Computed values

Calculations on tetragonal AgCu (space group No. 123) with r²SCAN yield a D(E) averaged from about 0.2 eV below to about 0.2 eV above E_F of 0.280 states/eV per atom and a mean Fermi velocity ⟨v_F⟩ of 10.42 10⁵ m/s.